Simulation summary

| formula | space group | case | theory | remark | result |
|---|---|---|---|---|---|
| Bi$_{2}$MgO$_{4}$(010) slab | C2/m | slab thickness = 8.4 Å | hybrid DFT (HSE06) | - | γ$_{surf}$ 0.78 J/m2 |
| BIr$_{6}$Sc$_{2}$(111) slab | Fm-3m | slab thickness = 9.2 Å | r2SCAN+SOC | - | γ$_{surf}$ 2.55 J/m2 |
| ZrSnS4 | - | sheet | hybrid DFT (HSE06) | - | electron affinity 5.09 eV |
| Al$_{3}$Ga$_{2}$In$_{3}$P$_{8}$ | Pm | Tl$_\text{In}$ (site 2 of 3), dopant: Tl, 8.33% | hybrid DFT (HSE06) | - | theoretical widest gap in the density of states around E$_{F}$ 1.957 eV; theoretical ε(lowest unoccupied) − ε(highest occupied) 1.957 eV |
| LaPdSi | P63/mmc | Sn substituting for Si, 1 in 8 | hybrid DFT (HSE06) | - | ΔE$_{sub}$ 0.20 eV |
| AsSbSr$_{3}$ | Pmmn | - | hybrid DFT (HSE06) | - | V/N 35.7 A^3/atom |
| Ba$_{2}$NbO$_{6}$Ti | P4/mmm | - | optB88-vdW | - | near-Fermi-level density of states (DOS, window half-width ≈ 0.4 eV) 0.207 states/eV per atom |
| Mg3Ga2SnO8 | Cm | neutral Sn interstitial, 28-atom cell | hybrid DFT (HSE06) | - | maximum atomic displacement in the host lattice 1.279 Å |
| CsBr (cesium bromide) | P6$_{3}$/mmc | (11-20) face, slab thickness = 12.4 Å | PBEsol+SOC | - | electron affinity 1.43 eV |
| CdO$_{3}$Sr$_{2}$(100) slab | Immm | slab thickness = 10.6 Å | MACE-MPA-0 (machine-learned potential) | - | γ$_{surf}$ 1.11 J/m2 |
| Pd$_{2}$Te$_{3}$(10-11) slab | R-3c | slab thickness = 11.5 Å | hybrid DFT (HSE06) | - | theoretical energy gap 0.00 eV |
| L12 FePt$_{3}$ | - | Mg$_\text{Fe}$, 1/8 substitution | WC | not the ground state | near-Fermi-level density of states (DOS, window half-width ≈ 0.4 eV) 0.987 states/eV per atom; spin polarisation near the Fermi level -31.83 %; total magnetization of the cell 29.36 Bohr magnetons; maximum site-projected spin moment 3.228 Bohr magnetons |
| B$_{4}$Ba$_{5}$F$_{2}$O$_{10}$ | C2/c | - | HSE12 | - | theoretical widest gap in the density of states around E$_{F}$ 6.859 eV; theoretical ε(lowest unoccupied) − ε(highest occupied) 6.859 eV |
| La12PdAuIn4 | P-62m | - | MACE-MPA-0 (machine-learned potential) | - | polycrystalline shear modulus in the Voigt-Reuss-Hill approximation 14.73 GPa; E$_{Hill}$ 37.84 GPa; elastic constant C$_{11}$ 49.79 GPa; elastic constant C$_{12}$ 26.16 GPa; elastic constant C$_{13}$ 18.16 GPa; elastic constant C$_{33}$ 42.03 GPa |
| CN$_{3}$Zr$_{4}$ | P-3m1 | - | PET-OMat-S (machine-learned potential) | - | wavenumber of the lowest-lying optical phonon at the Brillouin zone centre (negative if imaginary) 108.2 cm^-1 |
| CuPt$_{2}$(001) slab | Cmcm | slab thickness = 9.7 Å | DFT (r2SCAN) | - | γ$_{surf}$ 2.09 J/m2 |